BEEF-vdW predicts that V$_{2}$TiReS$_{8}$ (vanadium titanium rhenium sulfide) (space group #38) (remark: doubtful: it includes the strain energy of another functional's geometry) has a relative energy taking the Pmm2 atomic ordering with 57% unlike-species pairs as zero of 5.977 meV per atom.